Simulation summary

We ran RPBE on a periodically ordered alloy containing 1 Be_Ge per 16 Ge lattice sites in Ge (Fd-3m) (neutral Ge15Be supercell, space group F-43m, (111)[11-2] shear, all other stress components relaxed) and found that its true shear stress (at 21% shear strain) is 4.46 GPa, its true shear stress (at 24.5% shear strain) is 4.80 GPa, its true shear stress (at 28% shear strain) is 4.97 GPa, its true shear stress (at 31.5% shear strain) is 5.00 GPa, its true shear stress (at 35% shear strain) is 4.97 GPa and its true shear stress (at 38.5% shear strain) is 4.80 GPa.